DFT results

Q: What does DFT-HSE06 give for Ti4GaC2S in #187?
A: The density of states within about 0.4 eV of the Fermi level is 0.243 states/eV per atom.

Task: estimate the SevenNet-l3i5 (machine-learned potential) result for the neutral Al vacancy in La6YAl in #123 (32-atom host supercell, chemical potentials taken from the elemental phases).
Answer: formation energy 1.1 eV

Task: estimate the r2SCANh result for NiMoF6 in #148.
Answer: calculated gap between filled and empty levels 1.705 eV and largest spin moment on one atom 1.778 μB

Task: estimate the DFT-r2SCAN result for the (010) surface plane of Zr2CrN3 in #71 (4.5 Å thin film).
Answer: surface energy 1.2 J/m²

Q: What does r2SCAN+D3(BJ) give for a freestanding sheet of LiScI4 in #12 (layer count 4)?
A: The cleavage energy is 0.2 J/m².

Q: What does DFT-r2SCAN give for Sc2InN3 in #59?
A: The lattice constant a is 3.230 Å, the lattice constant b is 4.554 Å, the lattice constant c is 9.627 Å, the density is 5.788 g/cm³, the mean distance to the nearest neighbour is 2.245 Å and the shortest distance between two atoms is 2.214 Å.

Q: What does HSE06+D3(BJ) give for a Nb-on-Hf substitution in HfZr2S6 in #148 (substituted fraction x = 1/4) (remark: doubtful: it includes the strain energy of another functional's geometry)?
A: The substitution energy is 2.8 eV.

Task: estimate the PET-OMAD-S (machine-learned potential) result for Zr2RuRh in #38 (remark: doubtful: the cell and its end members may not have kept one structure).
Answer: energy of mixing from ZrRh and ZrRu in the Cmcm structure -9.395 meV/atom

Q: What does DFT-PBEsol give for a Mn-on-Ge substitution in monoclinic indium germanate (substituted fraction x = 1/6)?
A: The substitution energy is 1.1 eV.

Q: What does DFT-r2SCAN give for Fe13Ge3 in Pm-3m?
A: The density of states within about 0.4 eV of the Fermi level is 0.642 states/eV per atom, the spin polarisation near the Fermi level is -44.18 % and the largest spin moment on one atom is 2.875 μB.

Q: What does r2SCAN+D4 give for the (100) surface of InBi3Te4 in I4/mmm (16.0 Å film) (remark: doubtful)?
A: The density of states within about 0.2 eV of the Fermi level is 0.470 states/eV per atom.

Task: estimate the DFT-HSE06 result for Sn substituting for Nb (5-fold site) in BaNb4O6 in P4/mmm (1 in 16).
Answer: substitution energy 3.5 eV